Simulation summary

Se substituting for C (site 1 of 2) in Ta6C2N in P312 (1 in 6) was studied in SevenNet-0 (machine-learned potential), where its ΔE$_{sub}$ equals 1.97 eV.

In replacing Si in ordered Ge$_{0.5}$Si$_{0.5}$O$_2$ in I$\bar{4}$ (1 in every 5 substituted) was studied in GGA-PBE (remark: doubtful), where its ΔE$_{sub}$ equals 6.59 eV.

Within GGA-PBE, P replacing Se (site 4 of 7) in ordered HfSe$_{1.75}$Te$_{0.25}$ in Pm (1 in every 14 substituted) (remark: doubtful: it includes the strain energy of another functional's geometry) is found to have a ΔE$_{sub}$ of 1.78 eV.

Si replacing Sb in Ir$_2$SbAsS$_2$ in P2$_1$ (1 in every 4 substituted) was studied in GGA-PBE (remark: doubtful: it includes the strain energy of another functional's geometry), where its ΔE$_{sub}$ equals 0.04 eV.

Au replacing Zn in ordered Cd$_{0.5}$Zn$_{0.5}$S in R3m (1 in every 7 substituted) was studied in LDA (remark: doubtful: it includes the strain energy of another functional's geometry), where its ΔE$_{sub}$ equals 2.55 eV.

Within GGA-PBE, Sc replacing Y in Pt$_5$Y in P6/mmm (1 in every 6 substituted) (remark: doubtful: it includes the strain energy of another functional's geometry) is found to have a ΔE$_{sub}$ of 1.15 eV.

Ge replacing Si (site 3 of 4) in Ni$_3$CoSi$_4$ in Pm (1 in every 16 substituted) was studied in GGA-PBEsol, where its ΔE$_{sub}$ equals 0.58 eV.

Sb replacing Ru in four-layer hexagonal RuBaO$_3$ (1 in every 8 substituted) was studied in SevenNet-l3i5 (machine-learned potential), where its ΔE$_{sub}$ equals -1.08 eV.

The Bi_Se defect in ordered ReS1.5Se0.5 in #6 (1 in 4) was studied in PET-MAD-S 1.6 (machine-learned potential) (remark: doubtful: it includes the strain energy of another functional's geometry), where its ΔE$_{sub}$ equals 0.88 eV.

Within GGA-PBEsol, Sb replacing Te (9-fold site) in W$_3$TaS$_6$Te$_2$ in P3m1 (1 in every 6 substituted) (remark: doubtful: it includes the strain energy of another functional's geometry) is found to have a ΔE$_{sub}$ of 0.08 eV.

B replacing C (next to 2 Hf and 4 Ta) in TaHfC$_2$ in P4/mmm (1 in every 16 substituted) was studied in PET-OMat-S (machine-learned potential), where its ΔE$_{sub}$ equals 0.25 eV.

Sb replacing Sn in SnZrTe$_4$ in P$\bar{3}$m1 (1 in every 4 substituted) was studied in rev-vdW-DF2, where its ΔE$_{sub}$ equals 0.32 eV.

Within r2SCAN+SOC, W replacing vanadium in MoVB$_4$ in Pmmm (1 in every 4 substituted) is found to have a ΔE$_{sub}$ of 2.13 eV.

Within revPBE, Si replacing B in AlGaBAs$_3$ in C222$_1$ (1 in every 4 substituted) (remark: doubtful: it includes the strain energy of another functional's geometry) is found to have a ΔE$_{sub}$ of 0.39 eV.

Within r²SCAN, Cl replacing C (site 2 of 3) in ordered Ta$_{0.8}$Nb$_{0.2}$C in R$\bar{3}$m (1 in every 20 substituted) (remark: doubtful: it includes the strain energy of another functional's geometry) is found to have a ΔE$_{sub}$ of 3.17 eV.

Within PET-OMat-S+D3(BJ) (machine-learned potential), Mg replacing Sb (site 2 of 3) in a sheet of BiSb$_3$S$_3$Te$_3$ (1 in every 6 substituted) is found to have a ΔE$_{sub}$ of -1.63 eV.

Within PBE+D3(BJ), P substituting for S in In4Te2SeS in P3m1 (1 in 4) is found to have a ΔE$_{sub}$ of 1.56 eV.

Within PBE+D3(BJ), I replacing S (site 1 of 3) in ordered ZrS$_{1.5}$Se$_{0.5}$ in P3m1 (1 in every 12 substituted) is found to have a ΔE$_{sub}$ of 0.56 eV.

Te replacing Sb (next to 1 Al and 3 In) in ordered In$_{0.4}$Al$_{0.6}$Sb$_{0.4}$As$_{0.6}$ in Cm (1 in every 6 substituted) was studied in r²SCAN (remark: doubtful), where its ΔE$_{sub}$ equals 0.14 eV.

Within GGA-PBEsol, Ge substituting for Al (site 1 of 2) in AlF3 in Cmcm (1 in 6) (remark: doubtful) is found to have a ΔE$_{sub}$ of 6.49 eV.

Within PBE+D3(BJ), Al substituting for Zr in HfZrS4 in P-3m1 (1 in 4) is found to have a ΔE$_{sub}$ of 3.15 eV.

Pt replacing Ag in Ag$_2$O in P4$_2$/nnm (biaxial ε$_∥$ = -0.8% on (001), doping level 1/16) was studied in GGA-PBE (remark: doubtful: it relaxed to a cell whose proportions differ from the given one's by over 8%), where its ΔE$_{sub}$ equals 0.85 eV.

Mn substituting for Cu in GaCuSiO4 in Cc, No. 9 (1 in 6) was studied in vdW-DF-cx (remark: doubtful: it includes the strain energy of another functional's geometry), where its ΔE$_{sub}$ equals -0.86 eV.

Zr replacing W (site 3 of 4) in ordered W$_{0.875}$Mo$_{0.125}$ in C2/m (1 in every 21 substituted) was studied in MACE-MPA-0 (machine-learned potential), where its ΔE$_{sub}$ equals -0.02 eV.

Hg substituting for Au in PtAu in P-6m2 (1 in 18) was studied in GGA-PBE (remark: doubtful: it includes the strain energy of another functional's geometry), where its ΔE$_{sub}$ equals -0.69 eV.

Within PET-OMat-S (machine-learned potential), S replacing N (site 2 of 6) in InScYN$_3$ in Cm (1 in every 12 substituted) is found to have a ΔE$_{sub}$ of 0.77 eV.

Within LAK, Pb replacing Al in ordered In$_{0.5}$GaAl$_{0.5}$O$_3$ in R3 (1 in every 4 substituted) (remark: doubtful: it includes the strain energy of another functional's geometry) is found to have a ΔE$_{sub}$ of 7.03 eV.

In replacing Sn in Sn$_2$Au$_7$Cs$_4$ in R$\bar{3}$m (1 in every 4 substituted) was studied in r²SCAN, where its ΔE$_{sub}$ equals 0.03 eV.

Within LDA, I substituting for S in W2STe3 in P3m1 (1 in 4) (remark: doubtful: it includes the strain energy of another functional's geometry) is found to have a ΔE$_{sub}$ of 1.54 eV.

P replacing Ge in ordered Sn$_{0.5}$Ge$_{0.5}$ in P$\bar{3}$m1 (1 in every 18 substituted) was studied in MACE-MPA-0 (machine-learned potential), where its ΔE$_{sub}$ equals 0.30 eV.

Within LDA, Al substituting for Si in Si in Ia-3 (1 in 32) (remark: doubtful: it includes the strain energy of another functional's geometry) is found to have a ΔE$_{sub}$ of 0.43 eV.

Within SCAN, S replacing N (site 3 of 4) in α-Si$_3$N$_4$ in P31c (1 in every 16 substituted) (remark: doubtful: it includes the strain energy of another functional's geometry) is found to have a ΔE$_{sub}$ of 5.42 eV.